Computed values

H2 adsorbed on hydroxylated monoclinic ZrO2(-111), with 4.5 bridging OH per nm², carrying the product of O-H* + Ru(EtCp)(NC4H4) → O-Ru(EtCp)* + pyrrole (1.33 nm² supercell, gas pressure 10 Pa) was studied in transition-state theory on r2SCAN+rVV10 (remark: not checked against measurements; the precursor's own reaction is doubtful), where its log10 of the equilibrium site occupancy (fraction of sites) by the intact molecule at 250 °C, neglecting reactions equals -7.9.
The reaction [C6H5N]H* + Ru(acac)3 → [C6H5N]Ru(acac)2* + Hacac (Ru(acac)3 = tris(acetylacetonato)ruthenium) at a full inhibitor layer of aniline (bound by aniline → C6H6N* + ½ H2; 1.9 per nm²) on Ru (0001), bare (1.57 nm² supercell, gas pressure 10 Pa) was studied in transition-state theory on rev-vdW-DF2//r2SCAN+rVV10 (remark: not checked against measurements; the top may be a constrained point on the way into the layer; with estimated vibrations), where its log10 of the net rate per site in s⁻¹ at 150 °C, ignoring competing reactions equals -3.5, its log10 of the net rate per site in s⁻¹ at 250 °C, ignoring competing reactions equals -4.2 and its log10 of the net rate per site in s⁻¹ at 350 °C, ignoring competing reactions equals -4.7.
The reaction Hf(MeCp)2Me2 → Hf(MeCp)2Me* + Me* (Hf(MeCp)2Me2 = dimethylbis(methylcyclopentadienyl)hafnium) on Cu (111), bare (1.48 nm² surface unit cell) was studied in rev-vdW-DF2//r2SCAN+rVV10 (remark: not checked against measurements), where its final-state energy with products adsorbed, relative to reactants at infinite separation equals -0.62 eV.
(cyclopentadienyl)tris(dimethylamido)hafnium adsorbed on a full inhibitor layer of CF3COOH (bound by CF3COOH + OH* → C2O2F3* + H2O; 3.4 per nm²), less one molecule per cell, on amorphous SiO2 with 4.1 OH per nm² (1.45 nm² cell, gas at 10 Pa) was studied in transition-state theory on rev-vdW-DF2//r2SCAN+rVV10 (remark: not checked against measurements; one patch of a glass that a learned potential made; the slab has a lower form; with estimated vibrations), where its log10 of the equilibrium site occupancy (fraction of sites) by the intact molecule at 250 °C, neglecting reactions equals -9.8.
Within transition-state theory on HSE06-D3(BJ)//r2SCAN+rVV10, the reaction O-H* + GaCl3 → O-GaCl2* + HCl at a full inhibitor layer of (dimethylamino)trimethylsilane (bound by SiMe3(NMe2) + H* → SiC3H9* + C2H7N; 2.5 per nm²) on a-HfO$_2$ (6.7 OH/nm²) (1.19 nm² supercell, gas pressure 10 Pa) (remark: not checked against measurements; from a constrained structure, not a true saddle; one patch of a glass that a learned potential made; the top may be a constrained point on the way into the layer; with estimated vibrations) is found to have a log10 of the net rate per site in s⁻¹ at 150 °C, ignoring competing reactions of -5.7, a log10 of the net rate per site in s⁻¹ at 250 °C, ignoring competing reactions of -2.1 and a log10 of the net rate per site in s⁻¹ at 350 °C, ignoring competing reactions of 0.3.
Within r2SCAN+rVV10, tetrakis(dimethylamido)hafnium adsorbed on clean RuO$_2$(110) surface (1.18 nm² surface unit cell) (remark: r2SCAN+rVV10's magnetism here may be an artefact) is found to have a minimum Hf(molecule)–O(surface) distance of 2.08 Å, a minimum N(molecule)–Ru(surface) distance of 2.15 Å, a percentage elongation of the most stretched Hf-N bond of the adsorbate of 18 % and a Bader net charge of the adsorbate of 1.17 e.
Within HSE06-D3(BJ)//r2SCAN+rVV10, the reaction O-H* + MoO2Cl2 → O-MoO2Cl* + HCl at a full inhibitor layer of pyridine (bound by pyridine → C5H4N* + H*; 2.0 per nm²), less one molecule per cell, on model native oxide of Mo: a-MoO$_3$, 4.1 OH nm⁻² (1.46 nm² surface unit cell) (remark: not checked against measurements; a structure isn't fully relaxed; one patch of a glass that a learned potential made) is found to have a final-state energy with products adsorbed, relative to reactants at infinite separation of -0.93 eV.
The reaction [C5H7O2]* + Mo(C6H6)2 → [C5H7O2]Mo(C6H6)* + C6H6 at a full inhibitor layer of acetylacetone (enol) (bound by Hacac → C5H7O2* + ½ H2; 3.4 per nm²), less one molecule per cell, on clean TiN(100) surface (1.78 nm² supercell, gas pressure 10 Pa) was studied in transition-state theory on rev-vdW-DF2//r2SCAN+rVV10 (remark: not checked against measurements; a structure isn't fully relaxed; its electronic state is in doubt; the top may be a constrained point on the way into the layer; with estimated vibrations), where its log10 of the net rate per site in s⁻¹ at 150 °C, ignoring competing reactions equals -11.4, its log10 of the net rate per site in s⁻¹ at 250 °C, ignoring competing reactions equals -9.2 and its log10 of the net rate per site in s⁻¹ at 350 °C, ignoring competing reactions equals -7.6.
The reaction Ru(EtCp)(C7H8)* + H2 → RuH(C7H8)* + EtCpH on wurtzite CoO(0001) with 5.7 bridging OH per nm² (a model of cobalt's native oxide), carrying the product of Ru(EtCp)2 → C14H17Ru* + H* (by C-H scission, and then H2O leaves to the gas, taking the surface's OH with it) (1.40 nm² supercell, gas pressure 10 Pa) was studied in transition-state theory on r2SCAN+rVV10 (remark: not checked against measurements; a higher saddle may lie on the way; a lower path may exist; a spin crossing wasn't calculated; the precursor's own reaction is doubtful), where its Arrhenius activation energy E$_a$ with the adsorbed state as initial state, T = 250 °C equals 1.55 eV, its log10 of the first-order pre-exponential factor for reaction of the adsorbed species in s⁻¹ at 250 °C equals 10.3, its log10[k(250 °C)/s⁻¹] for the adsorbed precursor state reacting equals -4.7, its decadic logarithm of the reverse reaction rate constant, k in s⁻¹, at 250 °C equals 9.9 and its log10 of the reactive uptake coefficient at 250 °C equals -19.3.
Within ωB97M-V//r2SCAN+rVV10, the reaction Cl* + Si3H8 → H* + SiH(SiH3)2Cl on Si(100)-(2×1), with one Cl on each dimer atom (1.18 nm² cell) (remark: r2SCAN+rVV10 missed its lab check on barriers) is found to have an activation barrier from the adsorbed state of 1.72 eV and an apparent activation energy relative to the separated reactants of 1.35 eV.
The reaction [C4H9S]* + HfCp2Cl2 → Cl* + [C4H9S]Hf(C5H5)2Cl (HfCp2Cl2 = dichlorobis(cyclopentadienyl)hafnium) at a full inhibitor layer of butanethiol (bound by BuSH → C4H9S* + ½ H2; 6.1 per nm²), less one molecule per cell, on bare W(110) (1.48 nm² cell, gas at 10 Pa) was studied in transition-state theory on rev-vdW-DF2//r2SCAN+rVV10 (remark: not checked against measurements; from a constrained structure, not a true saddle; the final products' energy is unknown; the reference layer relaxed to a lower form; with estimated vibrations), where its log10 of the net rate per site in s⁻¹ at 150 °C, ignoring competing reactions equals -56.0, its log10 of the net rate per site in s⁻¹ at 250 °C, ignoring competing reactions equals -45.7 and its log10 of the net rate per site in s⁻¹ at 350 °C, ignoring competing reactions equals -38.6.
Within optB88-vdW//r2SCAN+rVV10, the reaction Ru(C5H5)Et(CO)2* + H2 → RuH(C5H5)(CO)2* + C2H6 on amorphous Si3N4 with 4.3 NH2 and 4.3 NH per nm², carrying the product of RuCpEt(CO)2 → RuC9H10O2* (with new covalent bonds) (1.16 nm² cell) (remark: not checked against measurements; its edge-sharing tetrahedra may be unusually reactive; one patch of a glass that a learned potential made; the reference surface relaxed to a lower form; the slab has a lower form) is found to have a final-state energy with products adsorbed, relative to reactants at infinite separation of 1.25 eV, an E(separated products) − E(separated reactants) of 1.80 eV, an overall energy change from isolated reactants to isolated products (with annealing of the surface) of -0.65 eV and a by-product desorption energy of 0.55 eV.